Compound; System; Method; Remark; Result
a free-standing (101) film of 6 cation layers cut from tetragonal (P42/nmc) ZrO2; indexed on a 3.6 × 3.6 × 5.2 Å cell, with 2 H2O taken up on each face, doped with 2 Y for Zr and 1 O vacancy per 45 Å² cell, dopants in the second cation layer; PBEsol on r²SCAN+rVV10 geometries; "not checked against measurements; includes a lasting rearrangement of the host; sensitive to the arrangement of H"; doping-induced shift of the dopant-side vacuum level relative to the far-side vacuum level -0.65 eV
substrate-free HfO2 film 6 cation layers thick, cut parallel to the (101) plane of the tetragonal P42/nmc crystal; indexed on a 3.6 × 3.6 × 5.2 Å cell, with 2 H2O taken up on each face, doped with 1 Al for Hf and 1 interstitial H per 45 Å² cell, dopants in the second cation layer at the face with the lower vacuum level before doping; r²SCAN+rVV10; "not checked against measurements; the doped film is only metastable; sensitive to the arrangement of H"; doping-induced change in the vacuum-level step (face with the higher undoped vacuum level minus face with the lower) -0.15 eV